Calculated properties

Formula & Symmetry & System & Theory & Result \\
\hline
TaMo$_4$ & I4/m & - & r2SCAN meta-GGA & atomic volume 16 Å^3/atom \\
MnFe$_4$PSe$_4$ & P2/c & - & r2SCAN meta-GGA & maximum local magnetic moment 3.75 μB; μ_0M_s 0.00 T; lowest energy among non-FM spin configurations, referenced to FM -360.7 meV per magnetic atom \\
ZnSbO$_3$F(010) slab & Pca2$_1$ & - & band alignment in G0W0 (on r²SCAN's bands) & G0W0 ionization potential 10.29 eV; one-shot GW electron affinity at the most stable facet 7.33 eV \\
Sc$_2$HgB$_3$ & P$\bar{3}$m1 & - & r²SCAN+rVV10 & theoretical density 6.96 g/cc; E$_{coh}$ per atom 5.43 eV per atom; Fermi-level density of states 0.441 per eV per atom \\
Mo7Tc2Tl & P4/nmm & no spin & r²SCAN+rVV10 & theoretical density 10.92 g/cc; E$_{coh}$ per atom 5.68 eV per atom; Fermi-level density of states 0.556 per eV per atom \\
Ga$_2$AlF$_7$ & Cmcm & - & G0W0 from r²SCAN & computed G0W0 band gap 6.94 eV \\
Zr$_7$Pb$_3$C$_4$H$_4$ & P$\bar{3}$m1 & - & DFT (PBEsol) & formation energy per atom -0.8 eV per atom \\
Mg$_6$MnO$_8$(130) slab & Cmcm & - & r2SCAN meta-GGA & surface energy σ 1.5 J/m2 \\
Cs$_{27}$Ga$_{11}$Te$_{10}$ & P3 & - & HSE06 hybrid DFT & computed smallest direct gap 0.36 eV; computed SOC-corrected band gap 0.36 eV \\
Ca$_2$Ge$_7$O$_{16}$(001) slab & P$\bar{4}$b2 & - & r2SCAN meta-GGA & surface energy σ 1.3 J/m2 \\
Cu$_3$P & Pm$\bar{3}$m & - & HSE06 hybrid DFT & net magnetic moment μ 0.0 μ_B/atom \\
Cu$_2$GeSe$_2$S & Imm2 & - & r2SCAN meta-GGA & bulk modulus K 71 GPa \\